First-principles data

* amorphous H12Si108 (a-Si:H, 10 at.% H), reaction Si-H + H2O → Si-OH + H2 of one molecule with one Si-H bond, at one 1.49 Å bond picked as typical, with the attacked Si bonded to H at 1.49, H at 1.49, Si at 2.30 and Si at 2.30 Å, and the leaving H to 1 Si: r²SCAN+rVV10 (remark: not checked against measurements; a learned potential made the glass; some cells of the glass have a lower form) encounter complex energy relative to the infinitely separated molecule and glass 0.43 eV
* amorphous SiBCN containing 8 atomic percent hydrogen (modeled as Si28B24N54C8H10), reaction B-C + H2 → B-H + H-C of one molecule with one B-C bond, at one 1.42 Å bond picked for a low product, with the attacked B bonded to 1 N and 1 C, and the leaving C to 1 B and 2 Si at angles of 117° and 125° to the bond: rev-vdW-DF2 on r²SCAN+rVV10 geometries (remark: not checked against measurements; the glass is a bond-switching model; this glass's gap and easiest reactions may be those of defects) encounter complex energy relative to the infinitely separated molecule and glass -0.20 eV
* hydrogenated amorphous SiCN with 39 atomic percent hydrogen (simulated as Si36N22C28H54), reaction Si-N + NH3 → Si-NH2 + H-N of one molecule with one Si-N bond, at one 1.72 Å bond picked as typical, with the attacked Si bonded to 3 N and 1 C, and the leaving N to 1 H and 2 Si at angles of 118° and 128° to the bond: r²SCAN on r²SCAN+rVV10 geometries (remark: not checked against measurements; the glass is a bond-switching model) encounter complex energy relative to the infinitely separated molecule and glass 0.54 eV
* TiO2 (amorphous), reaction Ti-O + H2 → Ti-H + H-O of one molecule with one Ti-O bond, at one 1.87 Å bond picked for a low transition state, with the attacked Ti bonded to 5 O, and the leaving O to 3 Ti at angles of 101° and 124° to the bond: r²SCAN+rVV10 (remark: not checked against measurements; a learned potential made the glass; other bonds change too; the search is unsure in glasses with a metal) encounter complex energy relative to the infinitely separated molecule and glass 0.69 eV
* LaAlO3 (amorphous), reaction La-O + H2O → La-OH + H-O of one molecule with one La-O bond, at one 2.48 Å bond picked as typical, with the attacked La bonded to 8 O, and the leaving O to 4 La at angles of 94°, 98° and 147° to the bond: PBE0-D3(BJ) on r²SCAN+rVV10 geometries (remark: not checked against measurements; a learned potential made the glass; other bonds change too; the search is unsure in glasses with a metal) encounter complex energy relative to the infinitely separated molecule and glass -0.20 eV
* Si4O5N2 (amorphous), reaction Si-O + HF → Si-F + H-O of one molecule with one Si-O bond, at one 1.64 Å bond picked for a low transition state, with the attacked Si bonded to 3 O and 1 N, and the leaving O to 2 Si at an angle of 94° to the bond: r²SCAN on r²SCAN+rVV10 geometries (remark: not checked against measurements; a learned potential made the glass) encounter complex energy relative to the infinitely separated molecule and glass -0.40 eV
* organosilicate glass (SiCOH) with CH2 as a quarter of its bridges (modelled as Si32C16O48H32), reaction Si-C + HF → Si-F + H-C of one molecule with one Si-C bond, at one 1.86 Å bond picked for a low transition state, with the attacked Si bonded to 2 O and 2 C, and the leaving C to 2 H and 2 Si at angles of 105°, 106° and 126° to the bond: PBE0-D3(BJ) on r²SCAN+rVV10 geometries (remark: not checked against measurements; the glass is a bond-switching model) encounter complex energy relative to the infinitely separated molecule and glass -0.29 eV
* Al2O3 (amorphous), reaction Al-O + CH3OH → Al-OCH3 + H-O of one molecule with one Al-O bond, at one 1.91 Å bond picked as typical, with the attacked Al bonded to 5 O, and the leaving O to 4 Al at angles of 91°, 92° and 156° to the bond: r²SCAN+rVV10 (remark: not checked against measurements; a learned potential made the glass; other bonds change too; the search is unsure in glasses with a metal; includes a lasting rearrangement of the glass) encounter complex energy relative to the infinitely separated molecule and glass 2.68 eV